Within r²SCAN, YB3C3 [Pm-3n] is found to have a modulus of elasticity in shear of 186 GPa and a Young's modulus of 451 GPa.

Within r2SCAN+rVV10, AcBN2 [No. 2] is found to have a modulus of elasticity in shear of 58 GPa and a Young's modulus of 150 GPa.

Within r²SCAN, MnB4 [No. 58] is found to have a modulus of elasticity in shear of 263 GPa and a Young's modulus of 602 GPa.

ZnInSbTe [No. 156] was studied in r²SCAN, where its modulus of elasticity in shear equals 19 GPa and its Young's modulus equals 49 GPa.